Simulation summary

With LAK on r²SCAN geometries, we obtain for a Zn atom (bonded to 4 O at 1.91 to 2.19 Å) in amorphous In-Zn oxide (In:Zn = 1:3) (defect-free, quenched sample 4) (remark: such values missed their lab check; a learned potential made the glass) a quadrupole coupling C_Q of ⁶⁷Zn of -26.9 MHz.
Calculations on a Zn atom (neighbours O at 1.89, 1.91 and 2.20 Å; H at 1.65 Å; nearest metal Ga at 2.96 Å; 1.65 Å from the defect) at an O vacancy holding one H (charge +1; as H on metal; the missing O was bonded to 1 In, 1 Ga and 2 Zn; nearest metals Zn at 1.7 Å, Zn at 1.9 Å, Ga at 2.2 Å, In at 2.5 Å and Zn at 3.1 Å) in amorphous InGaZnO4 with a low mass density of 4.75 g cm⁻³ with LAK on r²SCAN geometries (remark: such values missed their lab check; a learned potential made the glass) yield a quadrupole coupling C_Q of ⁶⁷Zn of 31.3 MHz and a field-gradient asymmetry η of 0.68.
Calculations on a Zn atom (bonded to 4 O at 1.87 to 2.04 Å) in amorphous indium gallium zinc oxide with an atomic ratio of In:Ga:Zn = 2:1:1 (quenched sample no. 6, free of defects) with HSE06 on r²SCAN geometries (remark: such values missed their lab check; a learned potential made the glass; the sign means little, as η is near 1) yield a quadrupole coupling C_Q of ⁶⁷Zn of -18.3 MHz.
Calculations on a Zn atom (bonded to 4 O; 3.42 Å from the defect) at an O vacancy holding one H (charge -1; as H on metal; the missing O was bonded to 2 In and 2 Ga; nearest metals In at 1.5 Å, Zn at 1.7 Å, In at 2.3 Å, Ga at 2.8 Å and Ga at 3.7 Å) in amorphous In-Ga-Zn oxide (In:Ga:Zn = 4:2:3) with r2SCAN meta-GGA (remark: such values missed their lab check; a learned potential made the glass; metals trap two of the electrons, and in HSE06 such forms are almost never as stable as charge +1) yield a quadrupole coupling C_Q of ⁶⁷Zn of -25.2 MHz and a field-gradient asymmetry η of 0.28.
Calculations on a Zn atom (bonded to 4 O; 1.72 Å from the defect) at an O vacancy (charge 0; the missing O was bonded to 2 Ga and 1 Zn; nearest metals Ga at 1.4 Å, Ga at 1.6 Å, Zn at 1.7 Å, Ga at 3.1 Å and Ga at 3.5 Å) in amorphous indium gallium zinc oxide with an atomic ratio of In:Ga:Zn = 1:1:4 with r2SCAN meta-GGA (remark: such values missed their lab check; a learned potential made the glass) yield a quadrupole coupling C_Q of ⁶⁷Zn of 13.3 MHz and a field-gradient asymmetry η of 0.20.
With HSE06 on r²SCAN geometries, we obtain for a Zn atom (neighbours O at 1.93, 1.96, 2.00 and 2.02 Å; nearest metal Zn at 2.92 Å; 3.73 Å from the defect) at interstitial H (charge +1; as a hydroxyl; nearest metals Zn at 2.2 Å, Zn at 2.4 Å, Zn at 2.5 Å, Ga at 2.5 Å and In at 2.7 Å) in amorphous In-Ga-Zn oxide (In:Ga:Zn = 1:1:2) (remark: such values missed their lab check; a learned potential made the glass) a quadrupole coupling C_Q of ⁶⁷Zn of -19.9 MHz and a field-gradient asymmetry η of 0.83.
With HSE06 on r²SCAN geometries, we obtain for a Zn atom (bonded to 4 O; 3.48 Å from the defect) at an O vacancy holding one H (charge -1; as H on metal; the missing O was bonded to 1 In and 2 Zn; nearest metals Zn at 1.8 Å, In at 2.1 Å, Zn at 2.8 Å, Zn at 2.8 Å and Zn at 3.0 Å) in amorphous indium gallium zinc oxide with an atomic ratio of In:Ga:Zn = 1:3:6 (remark: such values missed their lab check; a learned potential made the glass; it may ionize in a larger cell; metals trap two of the electrons, and in HSE06 such forms are almost never as stable as charge +1) a quadrupole coupling C_Q of ⁶⁷Zn of 25.1 MHz.
With HSE06 on r²SCAN geometries, we obtain for a Zn atom (bonded to 4 O at 1.91 to 1.99 Å) in amorphous ternary oxide containing indium and zinc in a mole ratio of 1 to 5 (quenched sample no. 1, free of defects) (remark: such values missed their lab check; a learned potential made the glass) a quadrupole coupling C_Q of ⁶⁷Zn of 14.6 MHz.